At the r2SCAN+rVV10 level, an uncharged 180° domain wall in an SnS-type monolayer of SnGeTe2 (Ge and Te above, Sn and Te below) (started on a row with a lower metal, two walls per 6 cells) (remark: not checked against measurements; the wall may be at a saddle, and functionals differ widely) shows a σDW (negative if stripe domains are more stable) of 57.05 meV/Å and a max. polar off-centering between DWs divided by the monodomain value of 0.91.